Simulation summary

r²SCAN gives Hf2FeSb [P21/m, monoclinic] an occupation n_5p per Sb atom of 3.7 and a mean energy of the filled antimony 5p states measured from the Fermi level of -3.86 eV.
r²SCAN predicts that CeCu2Zn3 [P6/mmm] has an occupation n_3d per Zn atom of 10 and a mean energy of the filled zinc 3d states measured from the Fermi level of -7.40 eV.
r²SCAN predicts that Zr4N3 [C2/m, monoclinic] has an occupation n_4d per Zr atom of 2.6, a mean energy of the filled zirconium 4d states measured from the Fermi level of -3.23 eV, an occupation n_2p per N atom of 4.1 and a mean energy of the filled nitrogen 2p states measured from the Fermi level of -5.27 eV.
r²SCAN gives TaVRhIr [I-4m2, tetragonal] an occupation n_5d per Ta atom of 3.9, a mean energy of the filled tantalum 5d states measured from the Fermi level of -3.09 eV, an occupation n_3d per V atom of 3.8, a mean energy of the filled vanadium 3d states measured from the Fermi level of -2.01 eV, an occupation n_4d per Rh atom of 8.2 and a mean energy of the filled rhodium 4d states measured from the Fermi level of -3.16 eV.
r2SCAN+rVV10 predicts that Pu4C2Br5 [C2/m, monoclinic] has an occupation n_6d per Pu atom of 2.0, an occupation n_5f per Pu atom of 5.4, a mean energy of the filled plutonium 5f states measured from the Fermi level of -1.28 eV, an occupation n_2p per C atom of 3.0, a mean energy of the filled carbon 2p states measured from the Fermi level of -3.98 eV and an occupation n_4p per Br atom of 5.1.
r²SCAN predicts that La3Au3Ga [C2/m, monoclinic] has an occupation n_4s per Ga atom of 1.3, a mean energy of the filled gallium 4s states measured from the Fermi level of -6.26 eV, an occupation n_4p per Ga atom of 2.3 and a mean energy of the filled gallium 4p states measured from the Fermi level of -2.27 eV.
r²SCAN gives NaIn(TeO3)2 [Pbca, orthorhombic] an occupation n_5s per In atom of 0.5, a normalized first moment of the occupied In 5s projected density of states about the VBM of -5.43 eV, an occupation n_5p per In atom of 0.7, a normalized first moment of the occupied In 5p projected density of states about the VBM of -3.88 eV, an occupation n_5s per Te atom of 1.3 and a normalized first moment of the occupied Te 5s projected density of states about the VBM of -7.98 eV.
r2SCAN+rVV10 gives ordered W0.5Mo0.5TeSe [P3m1, trigonal] an occupation n_5d per W atom of 5.1, a normalized first moment of the occupied W 5d projected density of states about the VBM of -2.91 eV, an occupation n_4d per Mo atom of 5.3, a normalized first moment of the occupied Mo 4d projected density of states about the VBM of -2.82 eV, an occupation n_5s per Te atom of 1.8 and a normalized first moment of the occupied Te 5s projected density of states about the VBM of -11.39 eV.
r²SCAN gives Hf2Zr2C3 [C2/m, monoclinic] an occupation n_5d per Hf atom of 2.8, an occupation n_4d per Zr atom of 2.8, an occupation n_2p per C atom of 3.3 and a mean energy of the filled carbon 2p states measured from the Fermi level of -3.11 eV.
r²SCAN predicts that Y2Rh5CuB2 [P4/mbm, tetragonal] has an occupation n_4d per Y atom of 2.0, a mean energy of the filled yttrium 4d states measured from the Fermi level of -3.21 eV, an occupation n_4d per Rh atom of 8.3, a mean energy of the filled rhodium 4d states measured from the Fermi level of -2.80 eV, an occupation n_3d per Cu atom of 9.7 and a mean energy of the filled copper 3d states measured from the Fermi level of -2.27 eV.
r²SCAN predicts that Ni4Cu3In [Pmma] has an occupation n_3d per Ni atom of 9.0, a mean energy of the filled nickel 3d states measured from the Fermi level of -1.48 eV, an occupation n_3d per Cu atom of 9.7, a mean energy of the filled copper 3d states measured from the Fermi level of -2.89 eV, an occupation n_5s per In atom of 1.3 and a mean energy of the filled indium 5s states measured from the Fermi level of -6.77 eV.
r2SCAN+rVV10 gives CaMgAsI [R-3m, rhombohedral] an occupation n_4s per As atom of 1.8, a normalized first moment of the occupied As 4s projected density of states about the VBM of -9.71 eV, an occupation n_4p per As atom of 5.0, a normalized first moment of the occupied As 4p projected density of states about the VBM of -1.55 eV, an occupation n_5p per I atom of 5.7 and a normalized first moment of the occupied I 5p projected density of states about the VBM of -2.05 eV.
r2SCAN+rVV10 predicts that C24H26N2O14Zn2 [P-1, triclinic] has an occupation n_2p per N atom of 3.5, a normalized first moment of the occupied N 2p projected density of states about the VBM of -5.46 eV, an occupation n_1s per H atom of 0.6, a normalized first moment of the occupied H 1s projected density of states about the VBM of -6.68 eV, an occupation n_3d per Zn atom of 9.9 and a normalized first moment of the occupied Zn 3d projected density of states about the VBM of -5.46 eV.
r2SCAN+rVV10 predicts that TlBiSnBr6 [P42nm, tetragonal] has an occupation n_6s per Tl atom of 2.0, a normalized first moment of the occupied Tl 6s projected density of states about the VBM of -3.91 eV, an occupation n_6p per Tl atom of 0.8, an occupation n_6s per Bi atom of 2.0, a normalized first moment of the occupied Bi 6s projected density of states about the VBM of -10.37 eV and an occupation n_6p per Bi atom of 2.0.
r2SCAN+U predicts that K3CeAc2O6 [C2/m] has an occupation n_6d per Ac atom of 1.1, a normalized first moment of the occupied Ac 6d projected density of states about the VBM of -4.11 eV, an occupation n_5f per Ac atom of 0.4, a normalized first moment of the occupied Ac 5f projected density of states about the VBM of -3.54 eV, an occupation n_2p per O atom of 4.9 and a normalized first moment of the occupied O 2p projected density of states about the VBM of -3.68 eV.
r²SCAN predicts that LiSrPO4 (lithium strontium orthophosphate) [P61, hexagonal] has an occupation n_3p per P atom of 1.1, a normalized first moment of the occupied P 3p projected density of states about the VBM of -4.50 eV, an occupation n_2p per O atom of 5.2 and a normalized first moment of the occupied O 2p projected density of states about the VBM of -2.18 eV.
r2SCAN+rVV10 gives ZnBeTe2 [Cm, monoclinic] an occupation n_3d per Zn atom of 10, a normalized first moment of the occupied Zn 3d projected density of states about the VBM of -7.06 eV, an occupation n_5s per Te atom of 1.6, a normalized first moment of the occupied Te 5s projected density of states about the VBM of -11.37 eV, an occupation n_5p per Te atom of 4.6 and a normalized first moment of the occupied Te 5p projected density of states about the VBM of -2.78 eV.
r²SCAN gives Sc2Pd2Ge [C2/c, monoclinic] an occupation n_4p per Ge atom of 3.3 and a mean energy of the filled germanium 4p states measured from the Fermi level of -3.02 eV.
r2SCAN+U predicts that K4CrO4 [P-1, triclinic] has an occupation n_3p per K atom of 5.9, a normalized first moment of the occupied K 3p projected density of states about the VBM of -14.41 eV, an occupation n_3d per Cr atom of 4.0, a normalized first moment of the occupied Cr 3d projected density of states about the VBM of -3.57 eV, an occupation n_2p per O atom of 5.1 and a normalized first moment of the occupied O 2p projected density of states about the VBM of -3.33 eV.
r2SCAN+rVV10 gives In3ZrCl7 [Cm] an occupation n_5s per In atom of 1.9, a normalized first moment of the occupied In 5s projected density of states about the VBM of -2.37 eV, an occupation n_5p per In atom of 0.8, an occupation n_4d per Zr atom of 2.4, an occupation n_3p per Cl atom of 5.4 and a normalized first moment of the occupied Cl 3p projected density of states about the VBM of -3.30 eV.
r²SCAN gives K2(H6TeO6)(SeO4) [C2/c] an occupation n_3p per K atom of 6.0, a normalized first moment of the occupied K 3p projected density of states about the VBM of -10.48 eV, an occupation n_1s per H atom of 0.3, a normalized first moment of the occupied H 1s projected density of states about the VBM of -5.72 eV, an occupation n_5s per Te atom of 0.8 and a normalized first moment of the occupied Te 5s projected density of states about the VBM of -9.95 eV.
r2SCAN+U gives EuMn(CO3)2 [R-3] an occupation n_5d per Eu atom of 0.7, a normalized first moment of the occupied Eu 5d projected density of states about the VBM of -7.53 eV, an occupation n_4f per Eu atom of 7.0, a normalized first moment of the occupied Eu 4f projected density of states about the VBM of -0.07 eV, an occupation n_3d per Mn atom of 5.1 and a normalized first moment of the occupied Mn 3d projected density of states about the VBM of -5.23 eV.
r²SCAN predicts that Y2Pt6Ge [P-3m1, trigonal] has an occupation n_4p per Ge atom of 2.8 and a mean energy of the filled germanium 4p states measured from the Fermi level of -4.89 eV.
r2SCAN+U gives NiTi3Sn2(PO4)6 [R3] an occupation n_5p per Sn atom of 0.9, a normalized first moment of the occupied Sn 5p projected density of states about the VBM of -2.91 eV, an occupation n_3p per P atom of 1.0, a normalized first moment of the occupied P 3p projected density of states about the VBM of -5.37 eV, an occupation n_2p per O atom of 5.0 and a normalized first moment of the occupied O 2p projected density of states about the VBM of -3.15 eV.